Computed values

formula & space group & case & functional & remark & result \\
\hline
TiPd2Zn & I4/mmm & - & hybrid DFT (HSE06) & - & theoretical energy gap 0.0 eV \\
Y$_2$AuCu & Amm2 & - & DFT (PBEsol) & - & ρ(300 K) 32 micro-ohm cm \\
orthorhombic stannous selenide & Pnma & uniaxial [100] strain of +0.8% & r2SCAN+rVV10 & - & lowest zone-center optical phonon frequency (negative if imaginary) 32.09 cm^-1 \\
ZrSe$_2$Br$_2$ & C2/m & -2.4% equibiaxial strain in (001) & HSE06+D3 & - & theoretical minimum direct energy gap 2.123 eV; strain energy E$_s$ 9.279 meV per atom; half-trace of the in-plane stress tensor (compression negative) -2.212 GPa \\
Pt3PdSi2 & Cm & - & DFT (PBEsol) & - & atomic volume 15 Å^3/atom \\
Y2RuNiZn & Imm2 & +2% biaxial strain in the (001) plane & DFT (PBEsol) & - & lowest zone-center optical phonon frequency (negative if imaginary) 90.71 cm^-1 \\
Au2HgSiS3Te & Cm & - & r2SCAN+D3(BJ)-ATM & doubtful: it relaxed to a cell whose proportions differ from the given one's by over 8% & theoretical minimum direct energy gap 0.324 eV \\
Co$_2$PbGe$_2$ & P$\bar{3}$m1 & - & HISS & without LO-TO splitting & maximum zone-center phonon frequency (no LO-TO splitting) 349 cm^-1 \\
AuCoPd$_2$As$_2$ & P$\bar{4}$m2 & - & hybrid DFT (HSE06) & doubtful & formation energy -0.1 eV/atom \\
IrPS & P2$_1$3 & uniaxial [001] strain of +2.4% & DFT (PBEsol) & - & atomic volume 15 Å^3/atom \\
ScSbS & P4/nmm & - & hybrid DFT (HSE06) & - & compression modulus 65 GPa \\
WMoRh$_2$ & I4/mmm & - & DFT (r2SCAN) & - & N(E) within ~0.2 eV of E$_F$ 0.468 states/eV per atom; Fermi velocity averaged over the Fermi surface 7.349 10⁵ m/s; orientationally averaged unscreened plasma frequency 7.170 eV; ω$_p$ (basal plane) 7.311 eV; c-axis Drude plasma frequency 6.877 eV; (ρλ)_avg over directions 7.741 10⁻¹⁶ Ω m² \\
Hf$_2$CGe & R3m & - & DFT (PBEsol) & - & atomic volume 16 Å^3/atom \\
Ga4AlN5 & I-4 & - & DFT (PBEsol) & - & C$_{13}$ 149.4 GPa; C$_{33}$ 273.9 GPa; C$_{44}$ 156.0 GPa; polycrystalline Poisson's ratio ν (Hill average) 0.262; Vickers hardness H$_V$ from an empirical formula 16.29 GPa; longitudinal acoustic velocity (polycrystalline average) 7.747 km s⁻¹ \\
Ta$_4$Cr$_3$ & P6/mmm & - & DFT (PBEsol) & - & lowest zone-center optical phonon frequency (negative if imaginary) 113.3 cm^-1 \\
SrMg$_2$Sn$_2$ & I4/mmm & - & DFT (r2SCAN) & - & N(E) within ~0.2 eV of E$_F$ 0.291 states/eV per atom; orientationally averaged unscreened plasma frequency 2.685 eV; ω$_p$ (basal plane) 2.724 eV; c-axis Drude plasma frequency 2.606 eV; (ρλ)_avg over directions 41.23 10⁻¹⁶ Ω m²; ρλ figure of merit for basal-plane transport 41.75 10⁻¹⁶ Ω m² \\
LaIn$_2$BiS$_4$ & P2/m & - & DFT (r2SCAN) & - & atomic volume 28 Å^3/atom \\
BaWSe$_4$ & I4$_1$/amd & -1% equibiaxial strain in (001) & DFT (PBEsol) & doubtful & ε(0) 11 \\
bismuth(III) bromide & C2/m & +0.5% equibiaxial strain in (001) & hybrid DFT (HSE06) & - & theoretical energy gap 3.5 eV \\
CsK$_2$Tl$_3$I$_6$ & Cm & - & LAK & - & theoretical energy gap 3.3 eV \\
ScHfIr$_2$ & Fm$\bar{3}$m & - & hybrid DFT (HSE06) & - & atomic volume 17 Å^3/atom \\
Zr$_3$Bi$_2$ & R$\bar{3}$m & same cell size and shape as Ti$_3$Bi$_2$ & OFR2 & - & N(E) within ~0.2 eV of E$_F$ 0.478 states/eV per atom \\
B2 CoGa & - & +2% equibiaxial strain in (111) & WC & - & N(E) within ~0.2 eV of E$_F$ 0.741 states/eV per atom; Fermi velocity averaged over the Fermi surface 2.571 10⁵ m/s \\
InSnTe & R$\bar{3}$m & - & DFT (LDA) & - & formation energy -0.2 eV/atom \\